DFT results

According to DFT-r2SCAN, an O atom (of a hydroxyl; neighbours Ga at 1.87 Å (which has 4 O), Zn at 2.28 Å (3 O), In at 2.41 Å (6 O); H at 0.973 Å; 0.97 Å from the defect) at interstitial H (charge -1; as a hydroxyl; nearest metals Zn at 2.2 Å, Ga at 2.2 Å, In at 2.7 Å, Zn at 2.8 Å and Ga at 3.1 Å) in amorphous InGaZnO_x (In/Ga/Zn molar ratio 1/2/1) (remark: such values missed their lab check; a learned potential made the glass; metals trap two of the electrons, and in HSE06 such forms are almost never as stable as charge +1; the sign means little, as η is near 1) has a ¹⁷O NMR quadrupolar coupling parameter C_Q of 6.06 MHz and an EFG asymmetry parameter η of 0.84.
According to LAK on r²SCAN geometries, an O atom (bonded to 1 In and 3 Ga; 3.63 Å from the defect) at interstitial H (charge +1; as a hydroxyl; nearest metals In at 2.3 Å, In at 2.6 Å, In at 2.7 Å, In at 2.7 Å and Ga at 3.0 Å) in amorphous In-Ga mixed oxide with a molar In-to-Ga ratio of 2:1 (remark: such values missed their lab check; a learned potential made the glass) has a ¹⁷O NMR quadrupolar coupling parameter C_Q of 2.44 MHz.
At the DFT-r2SCAN level, an O atom (bonded to 3 Ga; 1.62 Å from the defect) at interstitial H (charge -1; as a hydroxyl; nearest metals Zn at 2.4 Å, Ga at 2.4 Å, Ga at 2.4 Å, Ga at 2.5 Å and Ga at 2.7 Å) in amorphous InGaZnO_x (In/Ga/Zn molar ratio 1/4/1) (remark: such values missed their lab check; a learned potential made the glass; metals trap two of the electrons, and in HSE06 such forms are almost never as stable as charge +1; includes a lasting rearrangement of the glass) shows a ¹⁷O NMR quadrupolar coupling parameter C_Q of 5.17 MHz and an EFG asymmetry parameter η of 0.24.
According to HSE06 on r²SCAN geometries, an O atom (bonded to 3 Ga; 3.41 Å from the defect) at an O vacancy (charge 0; the missing O was bonded to 2 Ga and 1 Zn; nearest metals Ga at 1.6 Å, Ga at 1.6 Å, Zn at 2.3 Å, Ga at 2.9 Å and Ga at 3.2 Å) in amorphous Ga-Zn mixed oxide with a molar Ga-to-Zn ratio of 5:1 (remark: such values missed their lab check; a learned potential made the glass) has a ¹⁷O NMR quadrupolar coupling parameter C_Q of 4.56 MHz.